First-principles data

Within HISS, the (001) surface of Ti2Nb (space group I4/mmm) (17.5 Å film) is found to have an electronic DOS in a window of about ±0.2 eV centered on the Fermi energy of 1.204 states/eV per atom.
Within TASK, tetragonal TiTaSn (001) (space group I4/mmm) (14.6 Å thick layer) is found to have an electronic DOS in a window of about ±0.2 eV centered on the Fermi energy of 0.423 states/eV per atom.
Within WC, tetragonal RhNi4Cu4 (001) (space group I4/mmm) (3.5 Å thick layer) is found to have an electronic DOS in a window of about ±0.2 eV centered on the Fermi energy of 1.390 states/eV per atom, a spin polarization P close to the Fermi level of -70.05 % and a largest single-site spin moment (m_max) of 0.827 μB.
monoclinic YWO4 (010) (space group C2/c) (10.9 Å thick layer) was studied in LDA, where its electronic DOS in a window of about ±0.2 eV centered on the Fermi energy equals 0.526 states/eV per atom.
Within PBEsol, the (110) surface of Sc2ZnAl (space group P4/mmm) (7.0 Å film) is found to have an electronic DOS in a window of about ±0.2 eV centered on the Fermi energy of 0.894 states/eV per atom.
rhombohedral Rh3Ga2Al2 (0001) (space group R-3m) (20.2 Å thick layer) was studied in r²SCAN, where its electronic DOS in a window of about ±0.2 eV centered on the Fermi energy equals 0.459 states/eV per atom.
Within HSE03, tetragonal Sc2RuSn (space group P4/mmm) (remark: doubtful) is found to have an electronic DOS in a window of about ±0.2 eV centered on the Fermi energy of 0.276 states/eV per atom.
Within WC, TiTe4 (space group P4/mcc) is found to have an electronic DOS in a window of about ±0.2 eV centered on the Fermi energy of 0.350 states/eV per atom.